With r2SCAN+rVV10, we obtain for a loss peak (mostly the O-H stretch of hydrogen-bonded OH bonded to Si; the higher in wavenumber of 2 such) in the infrared difference spectrum (after less before, reacting groups only, field normal to the surface, 20 cm-1 line width) of the step O-H* + O-Hf(OH)3* → (O)2Hf(OH)2* + H2O (earlier: HfCl4 binds at O-H and loses Cl as HCl, then H2O replaces the grafted group's Cl with OH, releasing HCl (three times)) on amorphous SiO2 surface with 4.1 OH groups per nm² (A_cell = 1.5 nm²) (remark: not checked against measurements; one small patch, and a learned potential made the glass; the product may have lower forms) an IIR lost per cell (one line of equal height) of 25 km/mol.